| compound | case | functional | remark | result |
|---|---|---|---|---|
| methylated amorphous SiO2 (a model of SiOCH), with 2.8 Si-CH3 and 1.4 OH per nm² | reaction O-[C3H9Si]* + SiH2(NEt2)2 → O-SiH2(NEt2)* + [C3H9Si]NEt2 (SiH2(NEt2)2 = bis(diethylamino)silane) at a full inhibitor layer of (dimethylamino)trimethylsilane (bound by SiMe3(NMe2) + H* → SiC3H9* + C2H7N; 0.7 per nm²), 1.45 nm² cell | r2SCAN+rVV10 | an unconfirmed saddle; one patch of a glass that a learned potential made; the slab may have a lower form | TS Si···N distance, shorter reacting contact 1.82 Å; longer reacting Si–N bond distance at the saddle point 2.30 Å; TS Si···O distance, shorter reacting contact 1.78 Å; longer reacting Si–O bond distance at the saddle point 2.56 Å |
| beta-Si<sub>3</sub>N<sub>4</sub> (0001) with 6.0 OH and 6.0 NH groups per nm² | reaction O-[C3H9Si]* + Hf(NMe2)4 → O-Hf(NMe2)3* + [C3H9Si]NMe2 (Hf(NMe2)4 = tetrakis(dimethylamido)hafnium) at a full inhibitor layer of (dimethylamino)trimethylsilane (bound by SiMe3(NMe2) + H* → SiC3H9* + C2H7N; 2.0 per nm²), less one molecule per cell,, 1.50 nm² surface unit cell | r2SCAN+rVV10 | an unconfirmed saddle; the slab has a lower form | reacting Si-N distance at the transition state 1.91 Å; reacting Hf-O distance at the transition state 4.05 Å; reacting Si-O distance at the transition state 2.15 Å; reacting Hf-N distance at the transition state 2.22 Å |
| Cu<sub>2</sub>O(100) slab with 5.6 bridge-bonded OH per nm² (native Cu oxide model) | reaction O-[C4H12NSi]* + Hf(NMe2)4 → O-Hf(NMe2)3* + [C4H12NSi]NMe2 (Hf(NMe2)4 = tetrakis(dimethylamido)hafnium) at a full inhibitor layer of bis(dimethylamino)dimethylsilane (bound by SiMe2(NMe2)2 + H* → SiC4H12N* + C2H7N; 1.4 per nm²), less one molecule per cell,, 1.43 nm² surface unit cell | r2SCAN+rVV10 | - | reacting Si-N distance at the transition state 2.50 Å; reacting Hf-O distance at the transition state 2.19 Å; reacting Si-O distance at the transition state 1.65 Å; reacting Hf-N distance at the transition state 2.16 Å |